Calculated properties

1. CdTe (F-43m) at a substitutional Li doping level of 4.5×10²⁰ cm⁻³ (Cd-site dopant fraction x = 3.12%), ordered neutral dopants, r2SCAN+rVV10 lattice parameters of the pristine host, spin-orbit coupling neglected: TASK on r2SCAN geometries (remark: not checked against measurements) hole Fermi energy measured down from the top of the valence band 0.122 eV, EC − EF 2.169 eV
2. tetragonal (P42/nmc) HfO2 with Be on 3.12% of the cation sites and compensating vacancies on 1.56% of the O sites, clamped to the polar phase's (111) plane at +2% biaxial strain, in its own lowest orientation, one quasi-random Hf31BeO63 cell: LDA (remark: the same calculation in r2SCAN+rVV10 missed its lab check; the tetragonal cell is distorted, and is tetragonal only on average) energy referenced to the polar Pca21 film -2.5 meV per formula unit